First-principles data

amorphous InGaZnO4 of low density (5.53 g/cm³), O atom (bonded to 1 In and 2 Ga at 1.82 to 2.15 Å), defect-free, quenched sample 6 by DFT (r2SCAN) (remark: such values missed their lab check; a learned potential made the glass) => C_Q (e²qQ/h) of ¹⁷O 5.50 MHz, η (EFG) 0.76
low-cristobalite SiO$_{2}$(101) carrying 4.9 single silanol (≡Si–OH) sites per nm², etch step (*O)3Ge(OH) + HF(g) + H2O(g) → (*O)3GeF + H2O(g) + H2O(g) (HF replacing OH, with H2O as the proton's relay; Ge in place of the reacting Si atom), cell area 1.63 nm² by rev-vdW-DF2//r2SCAN+rVV10 (remark: r2SCAN+rVV10 missed its lab check on barriers; a lower path may exist) => energy barrier from the adsorbed reactants to the transition state 0.72 eV, transition-state energy relative to the separated reactants -0.55 eV, E$_{a}$,rev (from adsorbed products) 0.54 eV, max(E$_{later}$ − E$_{earlier}$) over all pairs of states on the reaction pathway, desorption included 1.20 eV